Computed values

Formula	System	Functional	Remark	out-of-plane IR intensity per cell [km/mol]
α-cristobalite SiO2(101) with 4.9 single silanols per nm²	band of the umbrella of CH3 bonded to Si (2 modes per cell) at the reacting site after the step O-H* + SiMe3(OMe) → O-SiMe2(OMe)* + CH4, 1.6 nm² cell	rev-vdW-DF2	not checked against measurements; the product may have lower forms	35